First-principles data

According to r2SCAN shifted to the HSE06 gap, BaAuPuS$_{3}$ (Cmcm) has an a-axis refractive index at 589 nm of 2.93, a b-axis refractive index at 589 nm of 2.64 and a refractive index n$_{c}$ at 589 nm of 2.89.